formula, symmetry, functional, result
YMgAgIn, #216, r²SCAN, mean net atomic charge of Y from Bader analysis 1.52 e; mean net atomic charge of Mg from Bader analysis 1.51 e; mean net atomic charge of Ag from Bader analysis -1.40 e; mean net atomic charge of In from Bader analysis -1.63 e
Ba2Pt6SnAs, C2/m, r²SCAN, intensity reflection coefficient at 450 nm 52 %; intensity reflection coefficient at 550 nm 54 %; intensity reflection coefficient at 633 nm 54 %; intensity reflection coefficient at 650 nm 54 %
Ag4In2Ga, P3m1, r²SCAN, mean atomic volume 19 Å^3/atom
Ba6Sc2W3O18, #166, r²SCAN, average Bader volume per Ba atom 21.6 Å³; average Bader volume per Sc atom 8.4 Å³; average Bader volume per W atom 8.6 Å³; average Bader volume per O atom 13.1 Å³
LaFeGa3, #221, r²SCAN, electron occupation of the 5d subshell per lanthanum atom 2.3; E_F-referenced center of mass of the occupied La 5d partial DOS -2.53 eV; electron occupation of the 4f subshell per lanthanum atom 0.2; E_F-referenced center of mass of the occupied La 4f partial DOS -1.50 eV; electron occupation of the 3d subshell per iron atom 7.0; E_F-referenced center of mass of the occupied Fe 3d partial DOS -2.38 eV
CH8N10, #2, r²SCAN with spin–orbit coupling, energy separation of the spin-split valence bands 0.00 meV; valence-band spin-splitting strength α_v 0.00 eV Å; conduction band spin-splitting energy 0.00 meV; conduction-band spin-splitting constant α 0.00 eV Å
Cr14MoO24, #2, HSE06, calculated E_g 2.0 eV
Ba2AgSb, Amm2, r²SCAN+rVV10, wavelength of the dip in reflectivity 610 nm; reflectivity at the dip wavelength 30 %